Q: What does HSE06 hybrid DFT give for CaThF6 (Fm-3m, #225)?
A: The calculated minimum direct band gap is 9.129 eV, the reciprocal of the direction-averaged inverse hole effective mass is 1.890 m_0, the G_VRH is 20.44 GPa, the VRH-averaged elastic modulus E is 54.32 GPa, the C11 is 137.9 GPa and the C12 is 10.41 GPa.

Q: What does PET-MAD-S 1.6 (machine-learned potential) give for BaSr3Co2Pd2N2 (Fmmm) (+1% biaxial strain in the (010) plane, other dimensions held)?
A: The frequency of the lowest Γ-point optical mode (negative values denote imaginary frequencies) is -44.31 cm-1.

Q: What does WC give for Li3NbO4 (Imm2, #44)?
A: The formation energy is -2.25 eV atom⁻¹.

Q: What does PET-MAD-S 1.6 (machine-learned potential) give for Ti2VMo2 (R-3m)?
A: The bulk modulus B0 is 151 GPa.

Task: estimate the r²SCAN+rVV10 result for Ti2BiSbAs2 (Cm, #8).
Answer: atomic volume 19.7 Å³ per atom

Q: What does HSE12s+SOC give for Zn7Rh (Fm-3m, #225)?
A: The calculated bandgap is 0.00 eV.

Q: What does HSE06 hybrid DFT give for Na2AcBiSe4 (P2/m, #10)?
A: The a-axis lattice constant is 7.475 angstrom, the b-axis length is 4.353 angstrom, the cell length c is 7.518 angstrom, the mass density is 5.751 g cm⁻³, the mean NN distance is 3.016 angstrom and the ∠(a, c) of the conventional cell is 109.6 °.

Q: What does r²SCAN+rVV10 give for Fe2Mn2Al (R-3m, #166)?
A: The atomic volume is 13.0 Å³ per atom.

Task: estimate the DFT (PBEsol) result for Nb3Se (Pm-3n, #223).
Answer: calculated bandgap 0.00 eV

Task: estimate the DFT-LDA result for LaAgCdAs2 (P3m1, #156) (remark: doubtful: the gap is so narrow that the bands may be inverted).
Answer: electron effective mass 0.05 m_0

Task: estimate the r²SCAN+D3(BJ)-ATM result for AlP (P42/mnm) (+1.5% biaxial strain in the (100) plane) (remark: without LO-TO splitting).
Answer: maximum zone-center phonon frequency (no LO-TO splitting) 461 cm-1

Q: What does r²SCAN0 give for MgSn2S2Se (Immm)?
A: The calculated bandgap is 1.23 eV.

Q: What does SevenNet-l3i5 (machine-learned potential) give for Sr2YAlAg2Se6 (Cm, #8)?
A: The bulk modulus B0 is 51 GPa.

Task: estimate the r²SCAN+rVV10 result for CaCoOS (Cmc2_1, #36).
Answer: formation energy -1.92 eV atom⁻¹

Q: What does r²SCAN+rVV10 give for Cd3ZnSe2Te2 (Amm2, #38)?
A: The atomic volume is 29.8 Å³ per atom.

Task: estimate the DFT-LDA result for WRu3Al2 (P4/mmm).
Answer: D(E) averaged from about 0.4 eV below to about 0.4 eV above EF 0.539 states/eV per atom

Task: estimate the r2SCAN meta-GGA result for HfPtAu2 (P4/mmm) (remark: without LO-TO splitting).
Answer: maximum zone-center phonon frequency (no LO-TO splitting) 135 cm-1

Q: What does SevenNet-0 (machine-learned potential) give for TiNiCuSi2 (I-4m2, #119) (keeping the ZrNiCuSi2 lattice) (remark: without LO-TO splitting)?
A: The maximum zone-center phonon frequency (no LO-TO splitting) is 529 cm-1.

Task: estimate the MACE-MPA-0 (machine-learned potential) result for γ′-TiCo3 (+1.5% biaxial strain in (001), no Poisson relaxation).
Answer: E_strain 6.151 meV atom⁻¹ and mean biaxial stress (tension positive) 5.495 GPa

Q: What does DFT (PBEsol) give for TiNiAl2 (P4/mmm, #123)?
A: The C13 is 106.4 GPa, the C33 is 191.2 GPa, the C44 is 117.2 GPa, the isotropic Poisson ratio (VRH) is 0.256, the longitudinal sound speed in the polycrystalline material is 7.155 km s⁻¹ and the transverse wave speed cT in a polycrystalline solid is 4.099 km s⁻¹.

Q: What does r²SCAN+SOC give for NbW3CN3 (Pmm2, #25)?
A: The D(E) averaged from about 0.2 eV below to about 0.2 eV above EF is 0.363 states/eV per atom.

Task: estimate the DFT (PBEsol) result for Fe6AlGaSi4 (I4/mmm, #139) (ε_[001] = -1.5%, uniaxial).
Answer: atomic volume 10.5 Å³ per atom

Task: estimate the HSE06 hybrid DFT result for Mo2RuIr5Al4 (I4/mmm, #139) (ε_[100] = -1.6%, uniaxial).
Answer: atomic volume 13.5 Å³ per atom

Task: estimate the MACE-MPA-0 (machine-learned potential) result for Ag2PbSiTe4 (I-42m, #121).
Answer: atomic volume 34.8 Å³ per atom